Computed values

Compound  Space group  Theory  Result
hexagonal SrNi2Pt3  P6/mmm  DFT (r2SCAN)  average Bader volume of Sr 16.8 Å³; average Bader volume of Ni 12.0 Å³; average Bader volume of Pt 20.2 Å³
Ho5Ir4Si10  P4/mbm  DFT (r2SCAN)  average Bader volume of Ho 15.2 Å³; average Bader volume of Ir 23.7 Å³; average Bader volume of Si 16.3 Å³
tetragonal CeMgSbN  P4/nmm  DFT (r2SCAN)  average Bader volume of Ce 19.1 Å³; average Bader volume of Mg 6.8 Å³; average Bader volume of Sb 46.1 Å³; average Bader volume of N 13.9 Å³
tetragonal CrPaGe2O8  I-4m2  r²SCAN+U  average Bader volume of Cr 8.4 Å³; average Bader volume of Pa 14.2 Å³; average Bader volume of Ge 8.0 Å³; average Bader volume of O 13.4 Å³